Computed values

* rhombohedral Ni₂BaGe [R3̄m], (112̄0)-oriented surface, 8.2 Å film: r2SCAN meta-GGA E_surf 1.00 J m-2
* rhombohedral AlAg₆ [R3̄], (0001)-oriented surface, 9.3 Å film: EAM (force field) E_surf 0.93 J m-2
* Cu6InSn [P-6m2], (11-20) surface, 10.9 Å film: HSE06 hybrid DFT (remark: doubtful: it includes the strain energy of another functional's geometry) E_surf 1.13 J m-2
* Ag7Cu3 [P4/mmm], (110) surface, 4.0 Å film: EAM (force field) E_surf 1.03 J m-2
* NbRu5Al4 [P4/mmm], (101) surface, 8.9 Å film: GGA-PBEsol E_surf 2.84 J m-2
* PbCdSe2 [P63mc], (10-10) surface, 7.3 Å film: r2SCAN meta-GGA E_surf 0.16 J m-2
* Ti3FeRh2 [P4/mmm], (110) surface, 6.2 Å film: rMS-RPBEl (remark: doubtful: it includes the strain energy of another functional's geometry) E_surf 2.21 J m-2
* SmCoSb2 [P4/nmm], (100) surface, 4.3 Å film: vdW-DF2 (remark: doubtful: it includes the strain energy of another functional's geometry) E_surf 0.44 J m-2
* tetragonal GaCu₂Ti₃ [P4/mmm], (110)-oriented surface, 7.9 Å film: HSE06 hybrid DFT (remark: doubtful: it includes the strain energy of another functional's geometry) E_surf 1.84 J m-2
* monoclinic Al₄GaP₄As [Cm], (010)-oriented surface, 3.9 Å film: GGA-PBEsol E_surf 0.75 J m-2
* LaPdNiGe2 [P4/nmm], (100) surface, 6.3 Å film: r2SCAN meta-GGA E_surf 1.30 J m-2
* V-phase AlSc₂Si₂, (100)-oriented surface, 9.8 Å film: r2SCAN meta-GGA E_surf 1.55 J m-2
* tetragonal CuPd₂Fe [I4/mmm], (100)-oriented surface, 9.7 Å film: HSE06 hybrid DFT (remark: doubtful: it includes the strain energy of another functional's geometry) E_surf 1.50 J m-2
* orthorhombic GaIn₃P₃Sb [Amm2], (010)-oriented surface, 12.5 Å film: GGA-PBEsol E_surf 0.72 J m-2
* tetragonal CoFeTa₄ [I422], (100)-oriented surface, 9.0 Å film: vdW-DF2 (remark: doubtful: it includes the strain energy of another functional's geometry) E_surf 2.40 J m-2
* rhombohedral InAg₄ [R3̄m], (101̄1)-oriented surface, 5.1 Å film: PET-OMat-S (machine-learned potential) E_surf 0.59 J m-2